Compound & Symmetry & System & Theory & Remark & Result \\
\hline
intermediate 2 of the GeCl(OH)$_{2}$-OGeH$_{3}$ + OH⁻ reaction in water (Ge–O scission, cluster model of GeO$_{2}$) & - & 3 further explicit waters, etchant at 1 mol/L, associative path; at this point: adduct & B3LYP-D4/C-PCM & - & germanium–oxygen separation along the bond to the leaving group 2.016 Å \\
short-circuited Pd/BaTiO$_{3}$/Pd heterostructure (tetragonal P4mm film, all layers (001)-oriented) & - & 16 cation planes thick, ending in TiO2 below and BaO above, fcc Pd strained to fit the film, abrupt single-domain model, polarized toward the top interface, at the interface that the polarization points away from & r2SCAN+rVV10 & not checked against measurements & vertical distance between the outermost film cations and the electrode's surface plane 2.22 Å; intralayer buckling of the electrode's 1st layer 0.00 Å; σ$_{Bader}$ (electrode half next to the interface) 0.81 e/nm²; ⟨q$_{Bader}$⟩ of the film's outermost O atoms -1.17 e; max. height of film O above the film's terminating cation layer 0.11 Å \\
reaction Ru(dmpd)* + H* → Ru* + Hdmpd* on Ru(10-15) & - & Hdmpd: 2,4-dimethyl-1,3-pentadiene, dmpd: 2,4-dimethylpentadienyl & harmonic transition-state theory on rev-vdW-DF2 & this method missed its lab check on barriers; the saddle is only one stage's, and another may be higher; DFT didn't follow the whole path & log10 of the forward rate constant in s⁻¹ at 200 °C, per site at unit coverages -2.1; log10 of the forward rate constant in s⁻¹ at 300 °C, per site at unit coverages 0.4; log10 of the forward rate constant in s⁻¹ at 400 °C, per site at unit coverages 2.2; log10 of the reverse rate constant in s⁻¹ at 300 °C, per site at unit coverages 4.5 \\
WC & P-6m2 & free-standing 1.17 nm thick (11-20) film, 8 atomic layers, 300 K, current along [0001] & r2SCAN & not checked against measurements; magnetic here, unlike the bulk, perhaps spuriously; functionals differ widely on its moments & ballistic electrical conductance per unit width with a rigid -0.2 eV shift of the Fermi level 6.31 G₀/nm; ballistic electrical conductance per unit width with a rigid -0.1 eV shift of the Fermi level 6.26 G₀/nm; ballistic electrical conductance per unit width with a rigid +0.1 eV shift of the Fermi level 7.80 G₀/nm; ballistic electrical conductance per unit width with a rigid +0.2 eV shift of the Fermi level 8.50 G₀/nm \\
Br⁻ formation from gaseous FeBr(CO)$_{3}$ by electron-induced ion-pair dissociation, leaving Fe(CO)$_{3}$⁺ & - & - & PBE0-D3(BJ)//ωB97X-D3(BJ) & not checked against measurements; a ground state's spin is unsure & thermochemical reaction threshold ΔE(0 K) 6.79 eV \\
electron-induced dipolar dissociation of gaseous RuCl2Br into Cl⁻ and RuClBr⁺ & - & - & PBE0-D3(BJ)//ωB97X-D3(BJ) & not checked against measurements & thermochemical reaction threshold ΔE(0 K) 8.45 eV \\
second transition state in the aqueous cleavage of the Si-N bond of Si(NH2)3-NHSi(NH2)3 (a cluster model of silicon nitride) by F⁻ & - & 3 further explicit waters, etchant at 1 mol/L, associative path; at this point: H transfer & B3LYP-D4/C-PCM & - & silicon–nitrogen separation along the bond to the leaving group 1.950 Å; imaginary frequency magnitude 1014 cm-1 \\
amorphous HfO$_{2}$ with 6.7 OH/nm² & - & reaction Ru(tmm)(CO)3 → Ru(tmm)(CO)2* + CO (Ru(tmm)(CO)3 = tricarbonyl(trimethylenemethane)ruthenium) at a full inhibitor layer of (dimethylamino)trimethylsilane (bound by SiMe3(NMe2) + H* → SiC3H9* + C2H7N; 2.5 per nm²), less one molecule per cell,, A = 1.19 nm², P = 10 Pa & transition-state theory on rev-vdW-DF2//r2SCAN+rVV10 & not checked against measurements; an unconfirmed saddle; one patch of a glass that a learned potential made; the top may be a constrained point on the way into the layer; with estimated vibrations & Arrhenius activation energy of the reaction from the adsorbed state at 250 °C 2.00 eV; log10 k$_{fwd}$ (k$_{fwd}$ in s⁻¹, adsorbed reactant) at 250 °C -6.0; log10(k_−1/s⁻¹) for the reverse step at 250 °C 7.0; decadic logarithm of the reaction probability per incident molecule at 250 °C -18.3 \\
Sc at the Σ11 (113)[1-10] symmetric tilt grain boundary in fcc Ir & - & 1.17 solute atoms per nm² & RPBE & the same calculation in r2SCAN missed its lab check & strongest-binding-site segregation energy, relative to the most stable site in bulk Ir (negative if bound) -0.29 eV \\
Ni2Si & Pnma & C migration by the interstitial mechanism, at the highest saddle for diffusion in three dimensions, C next to 3 Ni and 1 Si & r2SCAN & - & C Bader charge -1.33 e; volume of the C atom's Bader basin 9.4 Å^3 \\
one H2 molecule on free-standing graphene with a six-atom hole (one ring) whose 6 rim atoms are replaced by O & - & in its physisorption well & r2SCAN+rVV10 & - & largest shift in position of a sheet atom 0.01 Å; total magnetic moment μ$_{tot}$ (spin contribution) 0.00 Bohr magnetons \\
amorphous-phase InGaZnO$_{4}$ & - & O atom (bonded to 1 In and 2 Ga; 3.57 Å from the defect) at an O vacancy (charge +2; the missing O was bonded to 1 In, 1 Ga and 1 Zn; nearest metals Ga at 2.3 Å, In at 2.5 Å, Zn at 2.7 Å, Ga at 2.7 Å and Ga at 3.2 Å) & LAK on r2SCAN geometries & such values missed their lab check; a learned potential made the glass & electric quadrupole coupling constant C_Q of the O-17 nucleus 3.61 MHz \\
Si(100)-(2×1) with one OH and one H on each dimer, all OH on the same side of the dimer row, after replacing 1.7 OH per nm² by F & - & removal of one surface atom as SiF(g), 1.18 nm² surface cell & rev-vdW-DF2//r2SCAN+rVV10 & not checked against measurements; an upper bound & minimum removal energy over the sites sampled, any ligands coming from the surface 5.69 eV \\
Mo1 Ni1 P1 & P$\bar{6}$2m & r2SCAN-optimized geometry & LAK + Boltzmann transport with a constant mean free path & not checked against measurements & transverse orbital magnetoresistance Δρ/ρ at Bλ = 100 T nm (averaged over three axes) 0.77 %; transverse orbital magnetoresistance Δρ/ρ at Bλ = 1000 T nm (averaged over three axes) 22 %; longitudinal Lorentz-force magnetoresistance Δρ/ρ$_{0}$ (three-axis mean, B × mean free path = 100 T nm) 0.27 %; longitudinal Lorentz-force magnetoresistance Δρ/ρ$_{0}$ (three-axis mean, B × mean free path = 1000 T nm) 5.6 % \\
a single Ir adatom on α-cristobalite SiO2(101) with 4.9 Si-CH3 per nm² & - & unreacted with the surface & r2SCAN+rVV10 & this method missed its lab check; rests on an intact structure that is metastable against reacting with the surface & single-atom adsorption strength relative to the gas-phase atom (higher = more strongly bound) 0.63 eV \\
the gas-phase ligand exchange ZrF4 + SiH2Cl2 → ZrClF3 + SiH2ClF & - & - & PBE0-D3(BJ)//ωB97X-D3(BJ) & not checked against measurements & enthalpy change from reactants to products at 298 K -18.6 kJ/mol \\